the reaction Co(CH3CH(CH2)CH3)(tmeda)Cl* → Co(tmeda)Cl* + CH3CH(CH2)CH3* on Al/Co-terminated CoAl(110) (tmeda: tetramethylethylenediamine) was studied in rev-vdW-DF2 (remark: this method missed its lab check; a bond is so stretched that an adsorbate may be little more than its pieces; the barrier may be far too high, as the path may not begin at the reactant's lowest pose), where its activation energy from the adsorbed reactant equals 0.70 eV.

Within GGA-PBEsol, boron at the coincidence-lattice interface of copper (111) with the nitrogen-terminated (111) face of TiN (areal solute density 1/0.66 nm⁻², commensurate 4:3 surface cells, θ = 30°, ε(TiN) = -2.4%, -2.4%) (remark: the same calculation in r2SCAN missed its lab check; an idealized interface, with no sites tried inside the TiN) is found to have a ΔW_sep per solute atom (Rice-Wang), solute on the TiN fracture surface, negative for embrittlement of -2.31 eV.

The reaction O-[C3H9Si]* + HfCp(OMe)3 → O-Hf(C5H5)(OMe)2* + [C3H9Si]OMe (HfCp(OMe)3 = (cyclopentadienyl)trimethoxohafnium) at a full inhibitor layer of (dimethylamino)trimethylsilane (bound by SiMe3(NMe2) + H* → SiC3H9* + C2H7N; 2.8 per nm²) on amorphous SiO2 surface with an OH density of 4.1 nm⁻² (surface cell area 1.45 nm², p = 10 Pa) was studied in transition-state theory on ωB97M-V//r2SCAN+rVV10 (remark: not checked against measurements; one patch of a glass that a learned potential made; the slab has a lower form; with estimated vibrations), where its log k (base 10, k in s⁻¹) for the surface reaction from the adsorbed state at 250 °C equals -5.6.

Within r²SCAN, an O atom (bonded to 1 In and 2 Ga; 3.89 Å from the defect) at interstitial H (charge +1; as a hydroxyl; nearest metals Ga at 2.5 Å, In at 2.6 Å, In at 2.8 Å, Zn at 2.8 Å and Ga at 2.8 Å) in InGaZnO4 in the amorphous phase (remark: not checked against measurements; a learned potential made the glass; without the cell's charged background, about 0.2 eV higher per unit of positive charge; with the core hole its sign may differ) is found to have a ΔEB(O 1s, initial state) with respect to the pristine-film O average of 0.56 eV and an initial-state contribution to the O 1s binding energy shift, referenced to the same atom with no defect present of 0.00 eV.

Within binary-encounter-Bethe (BEB) theory on Hartree-Fock orbitals with an ωB97M-V threshold, gaseous Se(NMe2)2 (name: bis(dimethylamido)selenium) (remark: not checked against measurements) is found to have a total electron-impact ionization cross section Q_ion(10 eV) of 0.649 Å², a total electron-impact ionization cross section Q_ion(12 eV) of 1.58 Å², a total electron-impact ionization cross section Q_ion(15 eV) of 3.30 Å², a total electron-impact ionization cross section Q_ion(20 eV) of 7.29 Å², a total electron-impact ionization cross section Q_ion(30 eV) of 13.3 Å² and a total electron-impact ionization cross section Q_ion(50 eV) of 18.4 Å².

an isolated system of one neutral argon atom and one neutral scandium atom (lowest state identified, atoms colliding head-on, vs. initial relative kinetic energy) was studied in scalar-relativistic LDA (remark: not checked against measurements), where its distance of closest approach at 1 eV equals 2.095 Å, its distance of closest approach at 3 eV equals 1.858 Å, its distance of closest approach at 10 eV equals 1.571 Å, its distance of closest approach at 30 eV equals 1.282 Å, its distance of closest approach at 100 eV equals 0.955 Å and its distance of closest approach at 300 eV equals 0.717 Å.

the gas-phase dissociative ionization e⁻ + MoCl(OMe) → Mo(OMe)⁺ + Cl + 2 e⁻ was studied in r2SCAN-D4//ωB97X-D3(BJ) (remark: not checked against measurements), where its 0 K thermochemical limit for the reaction equals 11.49 eV.

Within r2SCAN+rVV10, a slab model of the tetragonal HfO2 (001) surface (P42/nmc, free-standing, 6 cation layers) (ε∥ = +1.5% (biaxial), both faces clean, (hkl) in the 3.6 × 3.6 × 5.2 Å setting) (remark: not checked against measurements; it may have no barrier to the lower form; only metastable) is found to have a surface energy per unit area (mean of both faces, relative to the equally strained crystal) of 1.70 J/m², a formation energy from unstrained monoclinic (P21/c) bulk of 619.5 meV per cation, an energy relative to the most stable structure found for this film of 68 meV per cation and a size of the vacuum-level shift from one face to the other of 0.00 eV.

The reaction Ru(chd)(CO)3 → Ru(chd)(CO)2* + CO* (Ru(chd)(CO)3 = tricarbonyl(1,3-cyclohexadiene)ruthenium) at a full inhibitor layer of acetic acid (bound by AcOH → C2H3O2* + ½ H2; 5.6 per nm²) on clean TiN(100) surface (1.78 nm² surface unit cell) was studied in r2SCAN+rVV10 (remark: not checked against measurements; from a constrained structure, not a true saddle; its electronic state is in doubt), where its ΔE‡ (from the adsorbed state) equals 3.59 eV.

Within r2SCAN+rVV10, the reaction Si-N + H2 → Si-H + H-N of one molecule with one Si-N bond in amorphous SiOCN with 11 at.% H (Si40O40N18C10H14 model) (one site chosen for a low-lying TS, bond length 1.73 Å, attacked Si neighbors: 2 O + 1 N + 1 C, leaving N neighbors: 3 Si, angles to the bond: 107°, 135°) (remark: this method missed its lab check on reaction energies; the glass is a bond-switching model; the attacked bond doesn't fully break) is found to have a reaction free energy (25 °C, 1 bar of each gas) of 2.06 eV, a reaction free energy (400 °C, 1 bar of each gas) of 2.56 eV and a reaction free energy (900 °C, 1 bar of each gas) of 3.24 eV.

SiN adsorbed on Al-terminated Al3Ti(110) was studied in optB88-vdW//rev-vdW-DF2 (remark: the same calculation in rev-vdW-DF2 missed its lab check), where its formation energy (gas-phase references: NH3, SiH4, H2) equals -0.86 eV.

Within RPBE on rescaled PBEsol geometries, the A step (close-packed, with a square microfacet) on the (111) surface of CoSi2 (fluorite structure, unreconstructed, terrace ending in a whole Si-Co-Si layer, one layer high, from the vicinal (223) surface with terraces 15.2 Å wide, lowest-energy edge termination in PBEsol at midway chemical potentials, whose least coordinated atom is Si with 5 neighbours, with 1 more Si atom per period than the crystal and its terraces would have) (remark: the same calculation in r2SCAN+rVV10 missed its lab check) is found to have a step formation energy per period at chemical potentials midway between the elemental limits of 819 meV, a ledge energy per unit length at the centre of the chemical potential window set by the pure elements of 215.1 meV/Å, a step energy per repeat unit under Co-rich conditions (Δμ_Co = 0 relative to elemental Co) of 1137 meV and a step energy per repeat unit under Si-rich conditions (Δμ_Si = 0 relative to elemental Si) of 501 meV.

an isolated system of one neutral gallium atom and one neutral bromine atom (in the lowest electronic state located) was studied in scalar-relativistic r2SCAN, where its highest occupied orbital eigenvalue εH at 1.2 Å equals -4.19 eV, its highest occupied orbital eigenvalue εH at 1.3 Å equals -4.42 eV, its highest occupied orbital eigenvalue εH at 1.4 Å equals -4.64 eV, its highest occupied orbital eigenvalue εH at 1.5 Å equals -4.86 eV, its highest occupied orbital eigenvalue εH at 1.6 Å equals -5.08 eV and its highest occupied orbital eigenvalue εH at 1.8 Å equals -5.56 eV.

Within harmonic transition-state theory on optB88-vdW//rev-vdW-DF2, the bond scission of adsorbed SiH3SiH that gives SiH3* and SiH* on Si-terminated C54-type TiSi2(111) (remark: the same calculation in rev-vdW-DF2 missed its lab check on barriers; the saddle has no imaginary mode on a rigid slab) is found to have a log10 of the forward rate constant in s⁻¹ at 200 °C of 6.6, a log10 of the forward rate constant in s⁻¹ at 300 °C of 7.4, a log10 of the forward rate constant in s⁻¹ at 400 °C of 8.0 and a log10 of the reverse reaction rate per site in s⁻¹ at unit coverages and 300 °C of 9.0.

Within ωB97M(2)//PBE0-D3(BJ), the gas-phase reaction ZrCl3(OtBu) → ZrCl3(OH) + Me2C=CH2 (remark: not checked against measurements) is found to have a 298 K reaction enthalpy of 91.0 kJ mol⁻¹.

aqueous complex formation ([Cu(NH3)4(H2O)2]^2+ + NH3 = [Cu(NH3)5]^2+ + 2 H2O) was studied in ωB97M-V/SMD//B3LYP-D4 with no outer waters (remark: this method missed its lab check; the method's mean absolute error on like measurements is 8.1 log units), where its log10 of the stability constant at 25 °C equals 2.7 and its standard Gibbs free energy change for the reaction at 25 °C equals -15.6 kJ mol⁻¹.

lone yttrium atom on a free-standing one-layer 1H-MoS2 membrane with a small pore of two neighbouring missing S columns (adsorption geometry, 77-atom sheet under periodic boundary conditions) was studied in r2SCAN+rVV10, where its highest occupied molecular orbital (HOMO) energy with respect to the vacuum on the atom's side of the sheet equals -5.02 eV and its LUMO energy relative to the vacuum level on the atom's side equals -4.70 eV.

the formation of the NH2⁺/RuCl3⁻ ion pair in electron collisions with free RuCl3(NH2) molecules was studied in PBE0-D3(BJ)//ωB97X-D3(BJ) (remark: not checked against measurements), where its 0 K thermochemical limit for the reaction equals 9.90 eV.

Within transition-state theory on optB88-vdW//r2SCAN+rVV10, the reaction [C6H5S]* + HfCl4 → Cl* + [C6H5S]HfCl3 at a full inhibitor layer of benzenethiol (bound by PhSH + NH2* → C6H5S* + NH3; 3.4 per nm²), less one molecule per cell, on NH2/NH-terminated amorphous Si3N4 (4.3 NH2/nm², 4.3 NH/nm²) (surface cell area 1.16 nm², p = 10 Pa) (remark: not checked against measurements; an unconfirmed saddle; its edge-sharing tetrahedra may be unusually reactive; one patch of a glass that a learned potential made; the slab has a lower form; with estimated vibrations) is found to have a log k (base 10, k in s⁻¹) for the surface reaction from the adsorbed state at 250 °C of -4.5.

Within HSE06 on r2SCAN geometries, an In atom (bonded to 6 O; 2.68 Å from the defect) at interstitial H (charge -1; as a hydroxyl; nearest metals Ga at 2.3 Å, In at 2.7 Å, In at 2.7 Å, Zn at 3.1 Å and In at 3.2 Å) in In-Ga-Zn oxide (amorphous, 3:1:2 metal atomic ratio) (remark: such values missed their lab check, which had only other elements; a learned potential made the glass; metals trap two of the electrons, and in HSE06 such forms are almost never as stable as charge +1; includes a lasting rearrangement of the glass) is found to have a nuclear quadrupole interaction constant C_Q(¹¹⁵In) of 189 MHz.

Within ωB97M-V/C-PCM//B3LYP-D4, the cleavage of the Ge–H bond in the GeH(SiH3)F–H cluster model of SiGe by HF2⁻ in aqueous solution (3 added explicit waters, c(etchant) = 1 mol/L, along the associative path) (remark: this method missed its lab check; ωB97M-V's barriers for Ge and SiGe are far above those from measured etch rates) is found to have a Gibbs free energy barrier at 25 °C (largest rise from the reactants or any preceding minimum) of 119.7 kJ mol⁻¹ and a log10 of the pseudo-first-order Eyring rate constant per bond in s⁻¹ at 25 °C and 1 mol/L etchant of -8.2.

Within transition-state theory on optB88-vdW//r2SCAN+rVV10, the reaction [C2H3O2]* + HfCl4 → Cl* + [C2H3O2]HfCl3* at a full inhibitor layer of acetic acid (bound by AcOH + OH* → C2H3O2* + H2O; 5.4 per nm²) on amorphous Al2O3 surface with an OH density of 7.2 nm⁻² (surface cell area 1.11 nm², p = 10 Pa) (remark: not checked against measurements; one patch of a glass that a learned potential made; the reference layer relaxed to a lower form; the slab has a lower form; with estimated vibrations) is found to have an activation energy for reaction out of the adsorbed state from the Arrhenius equation at 250 °C of 2.10 eV, a log k (base 10, k in s⁻¹) for the surface reaction from the adsorbed state at 250 °C of -7.2, a log10 kr (reverse reaction, kr in s⁻¹) at 250 °C of 12.7 and a log10 of the one-way (forward) rate per site in s⁻¹ at 250 °C, with no reverse reaction of -7.2.

Zn/Zr co-substituted wurtzite GaN with cation-site fractions of 16.7% Zn and 16.7% Zr ((0001) film, equibiaxial strain 0%, one SQS realization (Ga32Zn8Zr8N48), single polarization domain) was studied in GGA-PBEsol (remark: the same calculation in r2SCAN+rVV10 missed its lab check), where its effective piezoelectric coefficient d33,f of a clamped film along the film normal equals 7.24 pm/V.

Interstitial C in β-Ga2O3 [C2/m] (charge +4, atom: O with 1 C at 1.29 Å and 1 Ga at 2.14 Å, 1.3 Å from the defect) was studied in r²SCAN, where its net Bader charge on O in the ground state equals -1.28 e and its Δq_Bader(O) relative to the pristine bulk equals 0.02 e.